First-principles data

Crystal & Space group & Case & Theory & Remark & Binding energy (positive if they attract) [eV] \\
\hline
Cu (copper) & Fm$\bar{3}$m, no. 225 & Si_Cu + C_i defect complex, cell with 108 lattice sites, defect–defect distance 3.29 Å, 3 bridging host atoms, C 6-fold coordinated to Cu & PBEsol on rescaled r2SCAN geometries & not checked against measurements & -0.121 \\